{"formula": "NbSiAs", "sg": "P4/nmm", "xc": "r2SCAN meta-GGA", "free-carrier plasma frequency [eV]": 2.13, "√⟨v_F²⟩ [×10⁵ m/s]": 4.13, "ρ_0λ product [×10⁻¹⁶ Ω m²]": 49.5, "minimum plasma energy ħω_p [eV]": 1.99, "largest principal value of ω_p [eV]": 2.19, "best-axis ρλ [×10⁻¹⁶ Ω m²]": 46.2}
{"formula": "YMg2SnN", "sg": "P4/mmm", "xc": "r2SCAN meta-GGA", "free-carrier plasma frequency [eV]": 0.98, "√⟨v_F²⟩ [×10⁵ m/s]": 4.05, "ρ_0λ product [×10⁻¹⁶ Ω m²]": 239, "minimum plasma energy ħω_p [eV]": 0.37, "largest principal value of ω_p [eV]": 1.17, "best-axis ρλ [×10⁻¹⁶ Ω m²]": 173}
{"formula": "Sc3Pd2Al3", "sg": "P-62m", "xc": "r2SCAN meta-GGA", "free-carrier plasma frequency [eV]": 3.89, "√⟨v_F²⟩ [×10⁵ m/s]": 4.27, "ρ_0λ product [×10⁻¹⁶ Ω m²]": 15.5, "minimum plasma energy ħω_p [eV]": 2.75, "largest principal value of ω_p [eV]": 5.49, "best-axis ρλ [×10⁻¹⁶ Ω m²]": 8.56}
{"formula": "Ta6RuRh", "sg": "I4/mmm", "xc": "r2SCAN meta-GGA", "free-carrier plasma frequency [eV]": 4.73, "√⟨v_F²⟩ [×10⁵ m/s]": 5.29, "ρ_0λ product [×10⁻¹⁶ Ω m²]": 12.9, "minimum plasma energy ħω_p [eV]": 3.84, "largest principal value of ω_p [eV]": 5.12, "best-axis ρλ [×10⁻¹⁶ Ω m²]": 11.1}